When Ag1 Br6 Cs2 Gd1 in Fm-3m is calculated with PBEsol (remark: the magnetic order is undecided), the net moment is 0.00 μB per atom.

When Cr1 Ge2 Na1 O6 in C2/c is calculated with r2SCAN (remark: the magnetic order is undecided), the largest atomic moment is 2.41 μB, the magnetisation is 0.31 T and the lead of parallel spins over the best other order is 0.0 meV per magnetic atom.

We ran r2SCAN+U+rVV10 on Cl6 Co1 Pd1 Rb2 in Fm-3m and found that its volume is 23.9 Å³ per atom.

When ordered MoTe1.5S0.5 in Cm (NSP calculation) is calculated with r2SCAN+D4, the volume is 24.7 Å³ per atom.

We ran r2SCAN on Mn3Co6Sn2Sb in Immm and found that its largest atomic moment is 3.46 μB, its magnetisation is 1.19 T, its size of the spin polarisation at Fermi level is 62 % and its lead of parallel spins over the best other order is 123 meV per magnetic atom.

When BaCuSc(CN2)3 in P63 is calculated with r2SCANh, the energy of formation is -0.64 eV per atom.

When F4 Li2 Mn1 in Pc is calculated with PBE, the net moment is 0.00 μB per atom.

We ran PBE on F2 Pb1 in P-62c and found that its density is 8.03 g/cm³, its energy above competing phases is 34 meV/atom and its cohesive energy is 4.09 eV/atom. When F2 Pb1 (phase not stated) is measured, the density is 8.37 g/cm³ (293 K) and the cohesive energy is 3.51 eV per atom (heats of formation).

When Cu1 Gd1 I5 Tl1 in C2/c is calculated with r2SCAN (remark: the magnetic order is undecided), the largest atomic moment is 7.00 μB, the magnetisation is 0.25 T and the lead of parallel spins over the best other order is 0.0 meV per magnetic atom.

We ran HSE06 on Hf2O3(SeO3) in P21/c and found that its volume is 11.7 Å³ per atom.

We ran r2SCAN+U on Mn1 O2 Rb1 in C2/c and found that its net moment is 0.00 μB per atom.

When BiI3 in P63/m is calculated with PBE, the energy of formation is -0.41 eV per atom. Experiment gives BiI3 (AsI3 type, R-3) a formation enthalpy of -36 kcal/mol (298 K).